Calculated properties

Formula; Space group; System; Method; Wavenumber below which vibrational modes carry 50% of the heat current [cm^-1]; Wavenumber below which vibrational modes carry 90% of the heat current [cm^-1]
cubic antiperovskite Mg3SbN; -; at 300 K; r²SCAN; 86; 270
MnZrSe3; P21/m; at 600 K; r²SCAN+rVV10; 41; 131
tetragonal Ca2BrClF2; P4mm; at 600 K; r²SCAN+rVV10; 74; 251
rhombohedral Sc2Se3; R-3; at 300 K; r²SCAN; 49; 115